Calculated properties

When the dissociation of Mo((CH3)3CNH)(NH3)* into Mo(NH3)* and (CH3)3CNH* on Mo/N-terminated β-Mo2N(001) is calculated with r²SCAN+rVV10//rev-vdW-DF2 (remark: this method puts whole depositions too far uphill), the reaction energy (each species adsorbed separately) is 0.28 eV.